First-principles data

Crystal & Symmetry & Case & Method & Remark & Result \\
\hline
Ca2 Si2 Sr1 Zn2 & #166 & point defect Ca$_{\mathrm{i}}^{×}$, 28-atom cell & DFT-PBEsol & - & average DOS within approximately ±0.4 eV of the Fermi level 0.478 states/eV per atom \\
Mo6 Ta1(100) surface & #139 & 4.7 Å film & DFT-PBEsol & - & average DOS within approximately ±0.2 eV of the Fermi level 1.146 states/eV per atom \\
TaNb2N3 & P-3m1 & neutral Ta vacancy, 48-atom cell, from the pure elements & PET-OMAD-S (machine-learned potential) & - & E$_{f}$ 1.09 eV \\
Al3 Pt1 Y4 & #25 & point defect V$_{\mathrm{Pt}}^{×}$, 32-atom cell & DFT-HSE06 & - & average DOS within approximately ±0.4 eV of the Fermi level 0.638 states/eV per atom \\
SnGe & Cm & neutral Ge vacancy (next to 1 Ge and 3 Sn), 36-atom cell, Sn-rich & DFT-PBEsol & - & E$_{f}$ 1.49 eV \\
Al4 Ga1 N10 Sc4 Y1 & #5 & - & DFT-r2SCAN & - & ρ 4.704 g cm⁻³; ⟨d$_{NN}$⟩ 2.097 Å; a-axis length 5.362 Å; lattice parameter b 15.34 Å; cell length c 5.361 Å; lattice angle β of the conventional cell 110.1 deg \\
Ga1 Mn1 Ru1 Ta1(110) surface & #216 & 8.5 Å film & PET-OMat-S (machine-learned potential) & - & E$_{surf}$ 2.00 J m-2 \\
Cl5 O2 U2 & #65 & - & DFT-r2SCAN & doubtful & average DOS within approximately ±0.4 eV of the Fermi level 0.579 states/eV per atom; DOS spin polarization near E$_{F}$ 99.74 % \\
Cd1 Cl2 O1 Pb1 & #14 & - & DFT-r2SCAN & - & mean atomic volume 23.0 Å^3/atom \\
Pd3Sb2 & Ibam & - & DFT (LDA) & doubtful: it includes the strain energy of another functional's geometry & formation energy per atom -0.36 eV per atom \\
Nb2 Ta1 W3 & #123 & - & r²SCAN+SOC & - & average DOS within approximately ±0.2 eV of the Fermi level 0.678 states/eV per atom \\
Au3 Bi1 Pd12 & #123 & point defect V$_{\mathrm{Au}}^{×}$ (site 2 of 2), 32-atom cell, from the pure elements & r²SCAN+SOC & doubtful: it includes the strain energy of another functional's geometry & E$_{f}$ 1.63 eV \\
Ag2ZnGeTe4 & I-42m & neutral Zn vacancy, 32-atom cell, from the pure elements & r²SCAN+SOC & doubtful: it includes the strain energy of another functional's geometry & E$_{f}$ 1.46 eV \\
Cu1 Ni3 O14 V4 & #1 & - & DFT-r2SCAN & - & polycrystalline shear wave velocity 2.970 km s⁻¹; θ$_{D}$ from elastic constants 421.4 K \\
Gd1 Rb1 Te4 & #125 & point defect Zr$_{\mathrm{Gd}}$, 1 in 4 & DFT-PBEsol & doubtful & total spin moment m$_{s}$ of the cell 21.21 μB; largest atomic spin magnetic moment 6.993 μB \\
Zr2TaNb2VN2 & I4mm & - & DFT-PBEsol & - & average DOS within approximately ±0.4 eV of the Fermi level 0.752 states/eV per atom; alloy formation enthalpy from the P4mm parent compounds ZrTaNbN and ZrNbVN 14.18 meV atom⁻¹ \\